Simulation summary

Crystal, Symmetry, Case, Method, Result
Rh3K2S4, "Fmmm, orthorhombic", -, DFT-r2SCAN, energy above hull (E_hull) 17 meV/atom; E_coh per atom 4.14 eV per atom; crystal density 4.22 g/cm^3
Pa2Rb3H2O5, "I4/mmm, tetragonal", -, DFT-r2SCAN, formation enthalpy -2.40 eV per atom
FeNa2TeO6, "R3, rhombohedral", -, r²SCAN+U, average volume per atom 12.2 Å3/atom
Sc6InSn, P4/mmm, -, DFT-r2SCAN, absorptive part of the interband relative permittivity at 0.5 eV 61; absorptive part of the interband relative permittivity at 0.75 eV 38; absorptive part of the interband relative permittivity at 1 eV 27; absorptive part of the interband relative permittivity at 1.25 eV 22; absorptive part of the interband relative permittivity at 1.5 eV 16; absorptive part of the interband relative permittivity at 2 eV 15
Sn2YBa3O9, "P-3m1, trigonal", 119Sn nuclear gamma resonance (NGR) spectrum, DFT-r2SCAN, isomer shift at Sn nuclei (CaSnO3 or SnO2 standard) 0.08 mm/s; quadrupole splitting (QS) at the Sn site -0.12 mm/s; Sn-site Vzz 1.43 ×10²¹ V/m²; EFG asymmetry parameter η at the Sn site 0.00
Pd15NiFe4, "P4/mmm, tetragonal", -, DFT-r2SCAN, electronic DOS at the Fermi energy 0.64 per eV per atom
Ta2Se3, "C2/m, monoclinic", -, r²SCAN+rVV10, colour parameter L* 67; CIELAB a* -3; colour coordinate b* 9; chroma C* 10
potassium monogermanide (KGe), "I4_1/acd, tetragonal", -, DFT-r2SCAN, density of states effective mass for electrons 0.91 m0; Nc at 300 K 2.2e+19 cm^-3; energy difference between the first and second conduction bands 0.00 eV; mh 0.92 m0; density of states effective mass of holes 0.78 m0; hole effective density of states (Nv) at 300 K 1.7e+19 cm^-3
Ag5YLa4, "P4/mmm, tetragonal", -, DFT-r2SCAN, plasma frequency ωp 4.46 eV; rms electron group velocity at EF 5.35 ×10⁵ m/s; product of resistivity and mean free path 13.8 ×10⁻¹⁶ Ω m²; minimum plasma energy ħω_p 3.71 eV; Drude plasma energy (maximum over directions) 4.79 eV; ρλ product along the best axis 12.1 ×10⁻¹⁶ Ω m²
InCuPd2, "I4/mmm, tetragonal", -, DFT-r2SCAN, modulus of the copper nuclear quadrupole coupling e²Qq/h 11.5 MHz; position of the highest-frequency peak in the copper NQR spectrum 5.76 MHz; In-site Vzz -4.77 ×10²¹ V/m²; EFG asymmetry parameter η at the In site 0.00; modulus of the indium nuclear quadrupole coupling e²Qq/h 89.1 MHz; position of the highest-frequency peak in the indium NQR spectrum 14.8 MHz
AuGe2, "C2/c, monoclinic", -, DFT-r2SCAN, stiffness coefficient c46 4.0 GPa
GdRb2F5, "Pnma, orthorhombic", -, DFT-r2SCAN, depth of the opposite-spin VBM below the overall VBM 0.40 eV; E_CBM(opposite spin) − E_CBM 0.76 eV
Co5Ta4As5, "I-4, tetragonal", -, DFT-r2SCAN, stiffness coefficient c16 -4.4 GPa
SnGa5Mg4, "P4/mmm, tetragonal", -, DFT-r2SCAN, plasma frequency ωp 8.00 eV; rms electron group velocity at EF 11.6 ×10⁵ m/s; product of resistivity and mean free path 9.46 ×10⁻¹⁶ Ω m²; minimum plasma energy ħω_p 6.81 eV; Drude plasma energy (maximum over directions) 8.53 eV; ρλ product along the best axis 8.61 ×10⁻¹⁶ Ω m²
CuSbSe2, Pm, -, r²SCAN+rVV10, absorptive part of the interband relative permittivity at 3 eV 12; absorptive part of the interband relative permittivity at 5 eV 7.5
thallium selenide iodide (Tl6SeI4), "P4/mnc, tetragonal", -, r²SCAN+rVV10, electron effective mass in the ab plane 0.53 m0; conduction-band effective mass along c 0.11 m0
scheelite-type OsRbO4, -, -, r²SCAN shifted to the HSE06 gap, "calculated absorption onset energy minus bandgap 0.14 eV; E_onset (direct absorption, α = 10/μm) 2.52 eV; α_direct at λ = 589 nm 0.030 per μm; ideal solar cell efficiency for a 0.5 μm thick absorber with direct absorption only 8.0 %"
InAg2F6, "P4_2/mnm, tetragonal", -, DFT-r2SCAN, Curie point 104 K; mean-field ordering temperature 137 K; Curie–Weiss θ 137 K; magnon bandwidth W 244 meV
Nb3Mo5, Im-3m, -, DFT-r2SCAN, shear modulus 96.8 GPa; modulus of elasticity 256 GPa; lateral contraction ratio ν 0.32; crystal density 9.61 g/cm^3; K 238 GPa; universal elastic anisotropy index 0.57
La3In5S12, Ia-3d, -, r²SCAN+rVV10, energy above hull (E_hull) 6 meV/atom; E_coh per atom 4.58 eV per atom; crystal density 4.58 g/cm^3
Fe2La2C2N, "C2/m, monoclinic", -, DFT-r2SCAN, partial DOS of La 5d states at EF per eV and La atom 0.22; partial DOS of La 4f states at EF per eV and La atom 0.061; partial DOS of Fe 3d states at EF per eV and Fe atom 0.40; partial DOS of C 2p states at EF per eV and C atom 0.14; partial DOS of N 2p states at EF per eV and N atom 0.076
RhNiFe4, "C2/m, monoclinic", -, DFT-r2SCAN, average volume per atom 12.3 Å3/atom
pyrochlore Y2Ge2O7, Fd-3m, -, DFT-r2SCAN, mean Bader atomic volume of yttrium 11.9 Å^3; mean Bader atomic volume of germanium 6.2 Å^3; mean Bader atomic volume of oxygen 12.2 Å^3
Cr3PdTe8, "R-3m, rhombohedral", -, r²SCAN+rVV10, partial DOS of Pd 4d states at EF per eV and Pd atom 0.17; partial DOS of Cr 3d states at EF per eV and Cr atom 0.25; partial DOS of Te 5s states at EF per eV and Te atom 0.008; partial DOS of Te 5p states at EF per eV and Te atom 0.44